DFT results

| crystal | space group | system | method | remark | result |
|---|---|---|---|---|---|
| low-density non-crystalline InGaZnO4 (mass density 4.75 g/cm³) | - | In atom (bonded to 5 O; 3.84 Å from the defect) at an O vacancy (charge 0; the missing O was bonded to 2 In and 1 Ga; nearest metals Ga at 1.9 Å, In at 1.9 Å, In at 2.4 Å, Zn at 3.3 Å and Zn at 3.4 Å) | r²SCAN | not checked against measurements; a learned potential made the glass; the structure isn't a minimum in HSE06; with the core hole its sign may differ | initial-state In 1s binding-energy shift (relative to its element's mean in the defect-free film) 0.31 eV; initial-state In 1s binding-energy shift (relative to the same atom without the defect) 0.33 eV |
| a-SiO2 with 4.1 OH/nm² | - | reaction O-H* + SiMe2(NMe2)2 → O-SiMe2(NMe2)* + HNMe2 (first ligand exchange), slab model with a 1.45 nm² lateral cell | ωB97M-V//r²SCAN+rVV10 | r2SCAN+rVV10 missed its lab check on barriers; a higher saddle may lie on the way; one patch of a glass that a learned potential made; other bonds change too; the saddle covers only a later part of the step | reverse barrier (from the adsorbed products) 1.10 eV; overall barrier (largest rise from any state to a later one, desorption included) 0.97 eV |
| H2O2-induced Ge–Si bond oxidation in aqueous medium for a cluster mimicking SiGe beneath a native oxide film (Ge(OSiH3)3-SiH3) | - | explicit solvation by 3 extra waters, 1 molar etchant, oxidation in more than one elementary step | PBE0-D3(BJ)/SMD//B3LYP-D4 | this method missed its lab check; the change with temperature is unreliable; ωB97M-V's barriers for Ge and SiGe are far above those from measured etch rates | log10 of the Eyring rate per bond in s⁻¹ (80 °C, 1 mol/L of etchant) 0.2 |
| hydrogenated amorphous silicon carbonitride (SiCN:H) with 21% H (modelled as Si46N32C26H28) | - | reaction Si-C + NH3 → Si-NH2 + H-C of one molecule with one Si-C bond, at one 1.91 Å bond picked for a low product, with the attacked Si bonded to 2 N and 2 C, and the leaving C to 1 H and 3 Si at angles of 84°, 114° and 122° to the bond, in the product | r²SCAN+rVV10 | the glass is a bond-switching model | Bader charge of the attacked Si 3.06 e; Bader charge of the leaving C -1.29 e; Bader charge of the molecule's N -1.70 e; Bader charge of the transferred H -0.09 e |
| CH3CHCH3(ads) → CH3CHCH2(ads) + H(ads) on Al-terminated γ-TiAl(110) | - | - | optB88-vdW//rev-vdW-DF2 | the same calculation in rev-vdW-DF2 missed its lab check | activation barrier from the adsorbed reactant 1.01 eV |
| otherwise H-covered Si(001)-2×1 | - | reaction SiH2CH3* → SiH* + CH4(g) (elimination from an adsorbed fragment; the group's CH3 leaves with one of its own H atoms) at the two atoms of one dimer (Si-SiH2CH3 and Si-H), 2.36 nm² cell | ωB97M-V//r²SCAN+rVV10 | not checked against measurements | reaction energy (to the separated products) 1.85 eV; reaction energy (to the adsorbed products, before desorption) 1.70 eV; desorption energy of the gaseous product 0.15 eV |
| Zn2SnO4 | P4122 | Al on Zn's site, on the 4a site with 6 O neighbours at a mean 2.13 Å | DD-RSH-CAM + a hydrogenic model with r²SCAN's band mass | the host's gap may be too wide; this method missed its lab check | transition level above valence band (+1/0) 4.75 eV; transition level below conduction band (+1/0) 0.03 eV |
| F-transfer step from adsorbed PF3 to the Rh(111) surface, PF3* → PF2* + F* | - | - | rev-vdW-DF2 | - | P-F distance in the transition state (breaking bond) 2.23 Å; magnitude of the transition state's imaginary frequency (rigid slab) 192 cm-1; net Bader charge on the adsorbate in the transition state -0.37 e; zero-point correction to the forward barrier -0.06 eV |